First-principles data

When intermetallic YCu$_4$In (No. 216) is calculated with DFT (r2SCAN), the magnetization M is 0.00 μB per atom.
When intermetallic Sc$_3$NiSn$_2$ (No. 62) is calculated with DFT (r2SCAN) (remark: the magnetic order is undecided), the magnetization M is 0.11 μB per atom.
We ran DFT (r2SCAN) on intermetallic Y$_2$Co$_2$Zn (No. 71) and found that its magnetization M is 0.42 μB per atom.
We ran optB88-vdW on PtTe2 (P-3m1) and found that its magnetization M is 0.00 μB per atom.
We ran r2SCAN+rVV10 on Ti$_4$AlGe$_7$ (titanium aluminum germanide) (No. 119) and found that its magnetization M is 0.00 μB per atom.
We ran DFT (r2SCAN) on intermetallic Tc$_7$Fe$_3$ (No. 4) (remark: the magnetic order is undecided) and found that its magnetization M is 0.59 μB per atom.
When intermetallic NdScSn (No. 139) is calculated with DFT (r2SCAN) (remark: 4f moments left out), the magnetization M is 0.33 μB per atom.
We ran r2SCANh on Lu$_6$YIn$_5$O$_{18}$ (lutetium yttrium indium oxide) (No. 8) and found that its magnetization M is 0.00 μB per atom.
We ran r2SCANh on IrN2 (P21/c) and found that its magnetization M is 0.00 μB per atom.
When Y3Si2 (P4/mbm) is calculated with DFT (r2SCAN) (remark: the magnetic order is undecided), the magnetization M is 0.14 μB per atom.
When Sr$_{16}$V$_7$MoO$_{32}$ (strontium vanadium molybdenum oxide) (No. 12) is calculated with HSEsol (remark: the magnetic order is undecided), the magnetization M is 0.16 μB per atom.
When intermetallic Ca$_3$Mg$_4$Au$_4$ (No. 71) is calculated with DFT (r2SCAN), the magnetization M is 0.00 μB per atom.